First-principles data

According to r2SCAN, HfNb2Ga intermetallic in Cmcm has a theoretical SOC-corrected band gap of 0.00 eV.
At the r2SCAN level, Ca2Cu4AuGe3 (calcium copper gold germanide) in P-4m2 shows a theoretical SOC-corrected band gap of 0.00 eV.
At the HSE06 level, La4BiSb2P in P2/m shows a theoretical SOC-corrected band gap of 0.00 eV.
At the r2SCAN level, Hf6Co2N in P21/c shows a theoretical SOC-corrected band gap of 0.00 eV.
At the r2SCAN level, Ce2PtIn8 intermetallic in P4/mmm shows a theoretical SOC-corrected band gap of 0.00 eV.
According to r2SCAN, MgRh2Ir intermetallic in Cmmm has a theoretical SOC-corrected band gap of 0.00 eV.
According to r²SCAN+rVV10, Ba3PtAs (barium platinum arsenide) in P2_1/c has a theoretical SOC-corrected band gap of 0.00 eV.
According to r2SCAN, Ca2MnPt4Ge3 (calcium manganese platinum germanide) in P-4m2 has a theoretical SOC-corrected band gap of 0.00 eV.
According to HSE06, BaIrAuBi2 in P21/m has a theoretical SOC-corrected band gap of 0.00 eV.
According to HSE06, Sc5TaN6 (scandium tantalum nitride) in C2/m has a theoretical SOC-corrected band gap of 0.00 eV.
According to HSE06, CaBi2UO8 (calcium bismuth uranium oxide) in Cmmm has a theoretical SOC-corrected band gap of 0.00 eV.
At the r2SCAN level, La2MnAuN (lanthanum manganese gold nitride) in P4/mmm shows a theoretical SOC-corrected band gap of 0.00 eV.